Simulation summary

gaseous As(NEt2)2(OH) (name: bis(diethylamino)(hydroxy)arsine) was studied in binary-encounter-Bethe (BEB) theory on Hartree-Fock orbitals with an ωB97M-V threshold (remark: not checked against measurements), where its total electron-impact ionization cross section at 50 eV equals 28.1 Å², its total electron-impact ionization cross section at 70 eV equals 30.2 Å², its total electron-impact ionization cross section at 100 eV equals 29.6 Å², its total electron-impact ionization cross section at 200 eV equals 23.7 Å², its total electron-impact ionization cross section at 500 eV equals 14.0 Å² and its total electron-impact ionization cross section at 1000 eV equals 8.49 Å².

Within r2SCAN meta-GGA, O interstitial near the amorphous HfO2/amorphous InGaZnO4 interface (0.7 Å into the amorphous InGaZnO4 from interface 1, bonded to 1 In + 1 O at charge +1, bonded to 1 Ga + 1 In + 1 Zn at charge -2, Fermi level at the VBM of amorphous InGaZnO4, against O2 molecules) (remark: one site in one model; includes a wider rearrangement of the stack; the defect moves or rebonds away from this site; not converged with the cell's size; its depth differs with its charge; not checked against measurements) is found to have a formation energy (charge -2) of 3.63 eV.

Within LAK with a full core hole on r2SCAN geometries, an O atom (of a hydroxyl; neighbours In at 2.18 Å (which has 5 O), In at 2.26 Å (6 O), In at 2.26 Å (6 O); H at 1.032 Å; 1.03 Å from the defect) at interstitial H (charge +1; as a hydroxyl; nearest metals In at 2.4 Å, Zn at 2.5 Å, In at 2.6 Å, In at 2.7 Å and In at 3.0 Å) in amorphous In-Ga-Zn oxide (In:Ga:Zn = 5:1:6) (1 eV broadening, energy scale calibrated to ZnO's measured peak) (remark: such values missed their lab check; a learned potential made the glass) is found to have an onset of the O K-edge absorption (where the cross-section reaches 0.25 Mb) of 532.61 eV, a centroid of the O K-edge absorption (over 528 to 548 eV) of 539.72 eV, a peak energy of the O K-edge absorption (1st of 3 peaks) of 533.7 eV, a peak energy of the O K-edge absorption (2nd of 3 peaks) of 536.0 eV and a peak energy of the O K-edge absorption (3rd of 3 peaks) of 538.6 eV.

A Ga atom (bonded to 5 O; 3.63 Å from the defect) at an O vacancy with one H 3.5 Å away (charge -1; as H on metal; the missing O was bonded to 1 In and 3 Zn; the metals nearest to the vacant site are In at 1.6 Å, In at 1.8 Å, Zn at 2.0 Å, Zn at 3.6 Å and In at 3.9 Å) in non-crystalline InGaZnO4 formed by cooling at 270 kelvin per picosecond was studied in LAK on r2SCAN geometries (remark: such values missed their lab check; a learned potential made the glass; metals trap two of the electrons, and in HSE06 such forms are almost never as stable as charge +1; includes a lasting rearrangement of the glass), where its quadrupole coupling C_Q of ⁷¹Ga equals 16.3 MHz.

Within r2SCAN+rVV10, a surface Ta atom (bonded to 4 N, and to O of the adsorbate; 0.1 Å below the adsorbate-free surface's top heavy atom) beside adsorbed atomic O on clean c-TaN(100) with a distorted structure (areal coverage of 0.65 per square nanometer) (remark: the thin slab distorts; the surface is metastable, as it has a lower form; a lower magnetic state wasn't used; a bond of the surface opens) is found to have a shortest bond length Ta-N of 1.96 Å, a longest bond length Ta-N of 2.74 Å and a bond length Ta-O (to the adsorbate) of 1.94 Å.

Within HSE06 hybrid DFT, the Al_{Ga}-Li_{Ga} complex in beta-Ga2O3 (charge +1, spin 3/2, on the Ga site with 4 O at a mean 1.84 Å and the Ga site with 6 O at a mean 2.00 Å, about C1 symmetry, nucleus: Al with 6 O at 1.87 to 2.02 Å, part of the defect, 1.94 Å from the atom with the most spin) (remark: the ground state is unsure; the isotropic part lacks core polarization) is found to have a principal ²⁷Al hyperfine value (smallest in size) of -6.41 MHz, a principal ²⁷Al hyperfine value (middle in size) of -7.52 MHz and a principal ²⁷Al hyperfine value (largest in size) of -7.81 MHz.

A Zn atom (bonded to 4 O; 2.87 Å from the defect) at an O vacancy (charge +2; the missing O was bonded to 1 In and 3 Zn; nearest metals Zn at 2.4 Å, In at 2.4 Å, Zn at 2.5 Å, Zn at 2.7 Å and Zn at 2.9 Å) in amorphous indium zinc oxide with an atomic In:Zn ratio of 1:3 was studied in r2SCAN meta-GGA (remark: such values missed their lab check; a learned potential made the glass), where its quadrupole coupling C_Q of ⁶⁷Zn equals 31.2 MHz and its field-gradient asymmetry η equals 0.17.

gaseous MgCp(OtBu)⁻ (doublet, anion of: (tert-butoxo)(cyclopentadienyl)magnesium) was studied in ωB97X-D3(BJ) (remark: the ion is at best metastable), where its shortest Mg-C distance (center to ligand) equals 2.467 Å, its longest Mg-C distance (center to ligand) equals 2.521 Å, its Mg-O distance equals 1.865 Å and its Cp-Mg-O angle equals 129 degrees.

An In atom (bonded to 6 O; 2.71 Å from the defect) at interstitial H (charge +1; as a hydroxyl; nearest metals In at 2.7 Å, In at 2.7 Å, In at 2.7 Å, In at 3.2 Å and In at 3.2 Å) in non-crystalline In–Ga–Zn oxide with [In]:[Ga]:[Zn] = 10:1:1 was studied in r2SCAN meta-GGA (remark: not checked against measurements; a learned potential made the glass; the structure isn't a minimum in HSE06; without the cell's charged background, about 0.2 eV higher per unit of positive charge; with the core hole its sign may differ), where its initial-state In 1s binding-energy shift (relative to its element's mean in the defect-free film) equals -0.28 eV and its initial-state In 1s binding-energy shift (relative to the same atom without the defect) equals 0.28 eV.

Ag on Hf's site in monoclinic HfO2 (space group P21/c) (charge -2, spin 1/2, about C1 symmetry, nucleus: O with 4 Hf at 2.10 to 2.27 Å, 4.47 Å from the atom with the most spin) was studied in HSE06 hybrid DFT, where its isotropic ¹⁷O hyperfine coupling a equals -4.93 MHz, its axial ¹⁷O hyperfine coupling b (A∥ = a + 2b) equals -2.18 MHz, its quadrupole coupling eQVzz/h of ¹⁷O equals -0.68 MHz, its field-gradient asymmetry η equals 0.39, its net spin on the atom (in its Voronoi cell) equals 0.012 electrons and its net s spin on the atom (in its PAW sphere) equals 0.001 electrons.

Within ωB97M-V//ωB97X-D3(BJ), the reactant complex of the gas-phase ligand exchange MoH2Cp2 + Al(N(CH3)2)3 → MoH(N(CH3)2)Cp2 + AlH(N(CH3)2)2 (2S+1 = 1) (remark: not checked against measurements) is found to have an enthalpy at 298 K relative to the separated reactants of -61.3 kJ/mol.

Within r2SCAN-D4/SMD//B3LYP-D4, the cleavage of the Ga–P bond by H3PO4 in water for the Ga(OH)2(H2O)-PH2 cluster model of GaP (6 extra explicit H2O, [etchant] = 1 M, incoming ligand coordinates to the metal first) (remark: this method missed its lab check; the metal has fewer neighbors than in many solids, so may react far more easily than its film; the metal may hold too few waters; ωB97M-V's barriers on metals are below measured ones) is found to have a Gibbs energy barrier at 25 °C (largest rise from the reactants or any minimum reached first) of 52.6 kJ/mol and a log10 of the Eyring rate per bond in s⁻¹ (25 °C, 1 mol/L of etchant) of 3.6.